1. GeSi₃O₈ (C2): HSE06 hybrid DFT calculated smallest direct gap 6.542 eV